First-principles data

VCo2Ga (Fm-3m), (110) surface, 8.0 Å film | r²SCAN (remark: doubtful) | work function 4.74 eV
BaMg5Pt2 (010) surface (Immm), film thickness 12.2 Å | PBEsol | work function 3.18 eV
VW3Cr4 (110) surface (P4/mmm), film thickness 10.5 Å | r²SCAN | work function 4.83 eV
Zr2PS2 (R-3m), sheet, 2 layers | LDA | work function 5.69 eV
HfNb2Ge (001) surface (Cmcm), film thickness 4.1 Å | PBEsol | work function 4.26 eV
ZrNb4Mn5 (110) surface (P4/mmm), film thickness 6.5 Å | r²SCAN (remark: doubtful) | work function 4.34 eV
TiVAl2, (100)-oriented slab, ~8 Å thick ({110} of the parent tetragonal lattice) | r²SCAN | work function 4.25 eV
Sr2RuGa3 (10-10) surface (P6_3/mmc), film thickness 5.0 Å | r²SCAN+rVV10 | work function 2.35 eV